Calculated properties

[DFT-PBEsol] Eu4Hf13N21 in C2/m (remark: the magnetic order is undecided): magnetization M = 0.65 μB per atom
[r2SCAN+rVV10] Ba5Sb2O2 in P4/mmm: magnetization M = 0.00 μB per atom
[DFT-r2SCAN] Zr3Mn3Sn2Si in P-62m: magnetization M = 0.96 μB per atom
[DFT-r2SCAN] tristrontium silicate in P6₃mc: magnetization M = 0.00 μB per atom
[DFT-r2SCAN] Pd₂Pt₄Au₃ intermetallic in Immm (remark: the magnetic order is undecided): magnetization M = 0.09 μB per atom
[r2SCAN+rVV10] Cu4Sn3As in P3m1: magnetization M = 0.00 μB per atom
[r2SCAN+rVV10] cadmium aluminum tin arsenide (Cd₃Al₂Sn₃As₈) in P4̄2m: magnetization M = 0.00 μB per atom
[PBE0] strontium calcium tungsten oxide (SrCaW₂O₈) in C2/m: magnetization M = 0.00 μB per atom